DFT results

With revPBE, we obtain for CoIrSi₂ (001) (P2₁) (9.2 Å slab) an electron work function of 4.40 eV.
Calculations on a (10-10) film of PdTe2 (about 11 Å thick) with DFT-r2SCAN yield an electron work function of 4.94 eV.
Calculations on ZnNiAs₂Te₂ (100) (Pmn2₁) (8.7 Å slab) with DFT (LDA) yield an electron work function of 4.60 eV.
Calculations on Al₂AsN (P4/mmm) with DFT-PBE (remark: doubtful) yield a density of states within about 0.4 eV of the Fermi energy of 0.158 states/eV per atom.
Calculations on the point defect N_B in Mo₃B (Cmcm) (substitution level 1/6) with DFT-PBE yield a density of states within about 0.4 eV of the Fermi energy of 0.671 states/eV per atom.
With PBE+D3(BJ), we obtain for CuSr₂O₄ (001) (I4/mmm) (6.0 Å slab) (remark: doubtful) a surface energy per unit area of 0.78 J/m².
With optB88-vdW, we obtain for AuInSn (Amm2) (remark: doubtful: it includes the strain energy of another functional's geometry) a formation energy per atom of -0.10 eV atom⁻¹.
Calculations on the neutral point defect V_Al (next to 3 N and 1 P) in Al₃NP₂ (P3m1) (24-atom supercell, referenced to the pure elements) with DFT-PBEsol yield an energy of formation of 4.47 eV.
With DFT-PBE, we obtain for the point defect Nb_Ta in TaSi₃C₄ (P3m1) (substitution level 1/4) a density of states within about 0.4 eV of the Fermi energy of 0.235 states/eV per atom.
With DFT (LDA), we obtain for CdMgAl4O8 (F-43m) a CBM effective mass of 0.36 mₑ.
Calculations on Y₂CaTe₃Se (Pm) with PET-OMat-S (machine-learned potential) yield a G_Hill of 22.46 GPa, an isotropic Young's modulus in the Voigt–Reuss–Hill (VRH) scheme of 55.39 GPa, a maximum phonon frequency at Γ (simulation cell) of 200.8 cm⁻¹, an energy of mixing ΔE_mix (reference states: CaY₂Te₄ and CaY₂Se₄, both in space group P2/m) of 7.068 meV per atom, a Poisson's ratio (Voigt–Reuss–Hill average) of 0.233 and a longitudinal wave velocity of the polycrystalline aggregate of 3.639 km s⁻¹.
Calculations on hcp aluminum (101̄0) (P6₃/mmc) (7.4 Å slab) with revPBE+D3(BJ) (remark: doubtful) yield a density of states within about 0.2 eV of the Fermi energy of 0.454 states/eV per atom.
With DFT-PBE, we obtain for Hf₂SrBaO₆ (100) (I4̄2m) (11.6 Å slab) an electron affinity of 2.18 eV.
Calculations on Ge substituting for Ga (site 4 of 4) in a sheet of Ga4Se3S (1 in 16) with DFT-PBEsol (remark: doubtful) yield a substitutional energy of 1.64 eV.
With DFT-r2SCAN, we obtain for Sc6AlGa3N10 (Amm2) a formation energy per atom of -1.42 eV atom⁻¹.
With PBE+D3, we obtain for RbCs₃Cl₂Br₂ (I4/mmm) a transverse wave speed c_T in a polycrystalline solid of 1.314 km s⁻¹ and a Debye temperature derived from elastic moduli of 120.8 K.
Calculations on CoFe₄ (001) (I4/mmm) (21.1 Å slab) with EAM (force field) yield a surface energy per unit area of 1.66 J/m².
Calculations on the point defect Li_Zn (site 3 of 3) in In₂Zn₃S₆ (P3m1) (substitution level 1/9) with r2SCAN+D3(BJ) yield a unit-cell parameter a of 3.835 Å, a lattice constant c of 18.39 Å, an average distance from the dopant site to its 4 nearest neighbors of 2.373 Å and a relative change in volume per atom of 0.297 %.
Calculations on Cd2HgS2Se (P3m1) (under +1.6% of biaxial strain in the (0001) plane (on the ordered crystal's own axes)) with DFT-HSE06 yield a theoretical widest gap in the density of states around E_F of 0.873 eV and a theoretical ε(lowest unoccupied) − ε(highest occupied) of 0.873 eV.
Calculations on Ga₂CoRu (110) (P4/mmm) (4.1 Å slab) with DFT-PBEsol yield a surface energy per unit area of 2.01 J/m².
With HSE06@PBE, we obtain for thortveitite-type yttrium disilicate (110) (5.4 Å slab) an ionization potential (IP) of 7.43 eV.
Calculations on Zn₄MgS₄O (Imm2) with DFT-PBEsol yield a longitudinal wave velocity of the polycrystalline aggregate of 5.603 km s⁻¹, a transverse wave speed c_T in a polycrystalline solid of 2.855 km s⁻¹ and a Debye temperature derived from elastic moduli of 365.0 K.
With DFT-PBE, we obtain for AlCuNCl (P3m1) a V/N of 14.2 Å3/atom.
Calculations on TiHfN₂O (Cc) with SevenNet-l3i5 (machine-learned potential) yield a V/N of 11.7 Å3/atom.
With DFT (LDA), we obtain for the point defect Te_S in ordered InSe₀.₅S₀.₅ (R3m) (substitution level 1/7) (remark: doubtful: it includes the strain energy of another functional's geometry) a substitutional energy of 0.77 eV.
With DFT-PBE, we obtain for ordered Hf₀.₃₇₅Ti₀.₆₂₅Si (Pm) (remark: doubtful: it includes the strain energy of another functional's geometry) a formation energy per atom of -0.79 eV atom⁻¹.
Calculations on the point defect Se_Bi in zinc-blende gallium bismuthide (6.25% Se substitution) with DFT-PBE yield a unit-cell parameter a of 6.432 Å, an average distance from the dopant site to its 4 nearest neighbors of 2.682 Å and a relative change in volume per atom of -1.019 %.
With DFT-PBE, we obtain for the point defect As_C (3-fold site) in Al₃TiC₃ (P6₃/mmc) (substitution level 1/18) a density of states within about 0.4 eV of the Fermi energy of 0.242 states/eV per atom.
With DFT-PBEsol, we obtain for ordered Ge₀.₂₅Si₀.₇₅ (Amm2) ((112̄0) biaxial strain, ε_∥ = +0.75%) a unit-cell parameter a of 12.88 Å, a unit-cell edge length b of 3.858 Å and a lattice constant c of 6.756 Å.
With SCAN, we obtain for monoclinic sodium hydroxide (010) (P2₁/m) (5.1 Å slab) (remark: doubtful: it includes the strain energy of another functional's geometry) a surface energy per unit area of 0.60 J/m².
With DFT-r2SCAN, we obtain for Cd substituting for In in Au2InGa2 (P63/mmc) (1 in 6) a unit-cell parameter a of 4.215 Å, a lattice constant c of 13.07 Å, an average distance from the dopant site to its 6 nearest neighbors of 2.856 Å and a relative change in volume per atom of -0.162 %.
With PBE+D3, we obtain for Al₉Sr₂Ba₃ (R3m) (remark: doubtful: it includes the strain energy of another functional's geometry) an energy of mixing ΔE_mix (reference states: Sr₅Al₉ and Ba₅Al₉, both in space group R3̄m) of 9.228 meV per atom.